{"formula": "MgCdSeTe", "sg": "P3m1", "xc": "evGW@r2SCAN", "theoretical E_g [eV]": 2.53}
{"formula": "TaZrHfS6", "sg": "P3m1, no. 156", "xc": "v2-sregTM", "theoretical E_g [eV]": 0.00}
{"formula": "AlBPSb", "sg": "Pm, no. 6", "case": "biaxially strained by -3% in the (001) plane", "xc": "DFT-LDA", "theoretical E_g [eV]": 0.00}
{"formula": "Fe3Ta2Zr", "sg": "P4/mmm, no. 123", "case": "biaxially strained by +1.2% in the (001) plane", "xc": "SCAN", "theoretical E_g [eV]": 0.00}
{"formula": "AgLiSc2Te4", "sg": "Ima2, no. 46", "xc": "r2SCAN0", "theoretical E_g [eV]": 1.90}
{"formula": "NaHS", "sg": "P2_1/m, no. 11", "xc": "DD-PBE0", "theoretical E_g [eV]": 5.59}
{"formula": "Mo15Ti", "sg": "Pm-3m, no. 221", "xc": "r2SCAN+SOC", "theoretical E_g [eV]": 0.00}
{"formula": "CdSnSSe", "sg": "P2/m, no. 10", "xc": "HSE03", "theoretical E_g [eV]": 0.32}
{"formula": "C12H36Cl12O6S6Tc3", "sg": "P-1", "xc": "BEEF-vdW", "theoretical E_g [eV]": 1.30}
{"formula": "Al3CoPtRu", "sg": "P4mm, no. 99", "xc": "r2SCAN meta-GGA", "theoretical E_g [eV]": 0.00}
{"formula": "ordered W0.5Mo0.5Te2", "sg": "Amm2, no. 38", "xc": "BEEF-vdW", "theoretical E_g [eV]": 0.99}
{"formula": "IrZnBr6", "sg": "P-3, no. 147", "xc": "DFT (PBEsol)", "theoretical E_g [eV]": 0.00}
{"formula": "SnZrHfSe6", "sg": "R3, no. 146", "xc": "vdW-DF3-opt2", "remark": "doubtful: the gap is so narrow that the bands may be crossed or inverted", "theoretical E_g [eV]": 0.09}
{"formula": "RhIrV2", "sg": "Cmmm, no. 65", "xc": "DFT-LDA", "theoretical E_g [eV]": 0.00}
{"formula": "double perovskite La2MgGeO6", "xc": "DD-PBE0", "theoretical E_g [eV]": 6.52}
{"formula": "C6H11NO2", "sg": "P-1, no. 2", "xc": "r2SCANh", "theoretical E_g [eV]": 6.27}
{"formula": "CuMn4V5", "sg": "P4/mmm, no. 123", "case": "at 9 GPa", "xc": "AM05", "theoretical E_g [eV]": 0.00}
{"formula": "VInO4", "sg": "I4_1/a, no. 88", "case": "[100]–[001] shear strain: +1.5%", "xc": "B1WC", "theoretical E_g [eV]": 3.03}
{"formula": "ordered In0.5Ga0.5As0.25Sb0.75", "sg": "P3m1, no. 156", "xc": "HSE06 hybrid DFT", "theoretical E_g [eV]": 0.00}
{"formula": "ZnBeSeTe", "sg": "Pmm2, no. 25", "xc": "DD-r2SCANH+SOC", "theoretical E_g [eV]": 2.56}
{"formula": "C12H12Br4CuN2", "sg": "P-1, no. 2", "case": "at 2 GPa", "xc": "rVV10", "theoretical E_g [eV]": 0.00}
{"formula": "W2V", "sg": "I4/mmm, no. 139", "xc": "DFT (PBEsol)", "theoretical E_g [eV]": 0.00}
{"formula": "Mg4Zr4NiPd7", "sg": "Cm", "xc": "optPBE-vdW", "theoretical E_g [eV]": 0.00}
{"formula": "PbZn2O3", "sg": "Immm", "xc": "r2SCAN meta-GGA", "theoretical E_g [eV]": 2.04}
{"formula": "Na2Ba2UO2S4", "sg": "P-1", "case": "+2.4% uniaxial strain along [001]", "xc": "HSE06 hybrid DFT", "theoretical E_g [eV]": 2.67}
{"formula": "NbTaZnPb3O9", "sg": "P3m1, no. 156", "xc": "DD-PBE0", "remark": "doubtful: the step to a band edge, which was taken from another method's bands, may not hold here", "theoretical E_g [eV]": 4.37}
{"formula": "Hf2Te", "sg": "C2/m, no. 12", "xc": "DFT (PBEsol)", "theoretical E_g [eV]": 0.00}
{"formula": "Ga5InAg", "sg": "P4/mmm, no. 123", "case": "biaxially strained by +1.2% in the (110) plane", "xc": "HSE06 hybrid DFT", "theoretical E_g [eV]": 0.00}
{"formula": "Ga3PBiSb", "sg": "P3m1", "xc": "DFT (PBEsol)", "theoretical E_g [eV]": 0.00}
{"formula": "Ta2Ir2Al", "sg": "P4/mbm", "xc": "r2SCAN meta-GGA", "theoretical E_g [eV]": 0.00}
{"formula": "ordered HgSn0.5Si0.5P2", "sg": "C2, no. 5", "xc": "evGW0@r2SCAN", "theoretical E_g [eV]": 1.16}
{"formula": "NiAuP", "sg": "P4/nmm, no. 129", "xc": "HSE06 hybrid DFT", "theoretical E_g [eV]": 0.00}